Calculated properties

At the HSE06 ΔSCF on r²SCAN+rVV10 geometries level, a C atom (bonded to 3 H and N; one of 6 alike) of intact adsorbed Ga(NMe2)3 on α-cristobalite SiO2(101) with 4.9 single silanols per nm² (coverage 0.61 per nm²) (remark: its lab check passed, but had no case like this; at best metastable, as a reacted form is lower) shows a C 1s core ionization energy (relative to the vacuum level of the surface with no adsorbate, calibrated using one experimental peak) of 291.28 eV.
According to HSE06 ΔSCF on r²SCAN+rVV10 geometries, a C atom (in C2H5Zn; bonded to 2 H, C and Zn) of reacted ZnEt2 (split into C2H5Zn (on O) and C2H5 (on Al)) on clean α-Al2O3(0001) surface (surface coverage 0.73 nm⁻²) (remark: its lab check passed, but had no case like this; other products may be lower) has a C 1s core ionization energy (relative to the vacuum level of the surface with no adsorbate, calibrated using one experimental peak) of 288.79 eV.
At the r²SCAN ΔSCF on r²SCAN+rVV10 geometries level, a C atom (in C9H9O3Ru; bonded to 2 H, C and Ru; C-C 1.43 Å, C-Ru 2.23 Å) of the adsorbed product of the step Ru(dmbd)(CO)3 → C9H9O3Ru* + H* (Ru(dmbd)(CO)3 dissociates at a C-H bond of one of the diene's methyls; dmbd = 2,3-dimethylbutadiene) on (0001) face of ruthenium with 25% of its hcp hollows filled by oxygen in a 2×2 superstructure (surface coverage 0.99 nm⁻²) (remark: its lab check passed, but had no case like this; the product may have lower forms) shows an E_B(C 1s) (E_F = 0, calibrated to one experimental line) of 283.35 eV.
At the PBEsol ΔSCF on r²SCAN+rVV10 geometries level, a C atom (bonded to O and Co) of intact adsorbed CoCp(CO)2 on hydroxylated monoclinic HfO2(-111), with 2.3 terminal OH and 2.3 bridging OH per nm² (coverage 0.76 per nm²) (remark: its lab check passed, but had no case like this; a bond of the surface opens; less sure, as electrons probably drifted into a level that the hole pulls down) shows a C 1s core ionization energy (relative to the vacuum level of the surface with no adsorbate, calibrated using one experimental peak) of 291.58 eV.